Calculated properties

Calculations on Li2HfWO6 (space group P4/m) with PET-MAD-S 1.6 (machine-learned potential) yield a volume of 12 Å^3/atom.

With rigid-ion Morse (force field), we obtain for SnGe2SiO8 (space group Pmmm, orthorhombic) (under biaxial strain of +0.75% in the (001) plane) a volume of 10 Å^3/atom.

With SevenNet-l3i5 (machine-learned potential), we obtain for Cd2HfZrO6 (space group P4/mmm) (at 10 GPa) a volume of 13 Å^3/atom.

Calculations on WCr3O8 (space group Pm, monoclinic) with MACE-MPA-0 (machine-learned potential) yield a volume of 11 Å^3/atom.

With rVV10, we obtain for PbHfCl6 (space group Pmma, orthorhombic) a volume of 28 Å^3/atom.

With PBEsol, we obtain for HfZrN2 (space group P-6m2, hexagonal) a volume of 12 Å^3/atom.

With LDA, we obtain for KNa5S6 (space group Amm2, orthorhombic) a volume of 22 Å^3/atom.

With PBE, we obtain for Cu6SnGe (space group Pmm2) (+1% uniaxial strain along [001]) a volume of 14 Å^3/atom.

Calculations on InGa3Sb4 (space group R3m, rhombohedral) (at 4 GPa) with PET-OMat-S (machine-learned potential) yield a volume of 29 Å^3/atom.

Calculations on Co2AgPd (space group P2/m) (-0.5% uniaxial strain along [001]) with PBEsol yield a volume of 13 Å^3/atom.

Calculations on Cu2CdSiSe4 (space group I-4, tetragonal) (under biaxial strain of -1.2% in the (001) plane) with PBEsol yield a volume of 22 Å^3/atom.

Calculations on Ge3Sn (space group P-4m2, tetragonal) with PBE yield a volume of 27 Å^3/atom.